Computed values

[M06-SX] Cd3 Mg3 S1 Se5 [#156]: V/N = 26.7 Å^3/atom
[LDA] Cu4 Fe1 S5 [#82]: net magnetic moment μ = 0.24 μB/atom
[PBEsol] I6 In1 Pb1 Sc1 [#149]: Debye temperature (elastic) = 94.29 K
[PBEsol] Co1 Ga3 Mn2 [#123]: V/N = 12.4 Å^3/atom
[SevenNet-l3i5+D3(BJ) (machine-learned potential)] Bi1 F1 Te1 [#156]: formation energy = -1.17 eV atom⁻¹
[r2SCAN] Ba2BiVN4 [P4mm]: V/N = 18.0 Å^3/atom
[TASK] Br2 Pb2 S1 [#166]: calculated direct gap Eg,dir = 2.681 eV
[r2SCAN] Ca2 Cr1 P3 [#2], -2% equibiaxial strain in (001): longest Cr–neighbour distance in the first coordination sphere = 2.225 Å, out-of-plane strain ε⊥ for the (001) orientation = 1.231 %
[PET-OMat-S (machine-learned potential)] Al6 Hf1 Zn2 Zr3 [#160]: elastic stiffness c44 = 88.06 GPa, polycrystalline Poisson's ratio ν (Hill average) = 0.183, isotropic aggregate VP = 6.269 km/s, transverse acoustic velocity vT in polycrystalline form = 3.903 km/s, Debye temperature (elastic) = 494.6 K
[MS0] Ba1 O8 P2 Te1 [#12]: formation energy = -2.31 eV atom⁻¹
[PBEsol] Al4 Co3 Cu1 [#10], under uniaxial strain of +1.2% in the [001] direction: near-Fermi-level density of states (DOS, window half-width ≈ 0.2 eV) = 0.554 states/eV per atom, E(ε) − E(0) = 1.202 meV/atom, σ (uniaxial, tension positive) = 2.961 GPa
[PBEsol] Mn1 Pb1 Sr1 [#129] (remark: not the ground state; without LO-TO splitting): highest Γ-point phonon frequency = 170 cm⁻¹